CaCrF5 (C2/m), Ni(Cr) (site 1 of 2), 1 in every 4 substituted
functional: hybrid DFT (HSE06)
calculated gap between filled and empty levels: 0.529 eV
net spin moment of the cell: 0.000 μB
largest spin moment on one atom: 2.847 μB

KCr3S5 (C2/m)
functional: DFT (PBEsol)
remark: not the ground state
calculated gap between filled and empty levels: 0.171 eV

In2NP (P3m1), neutral H(i), periodic cell with 36 atoms
functional: hybrid DFT (HSE06)
calculated gap between filled and empty levels: 0.000 eV

In3Ga4AlN8 (R3m), Hg(In) (site 2 of 3), 1 in every 9 substituted
functional: DFT (PBEsol)
calculated gap between filled and empty levels: 0.000 eV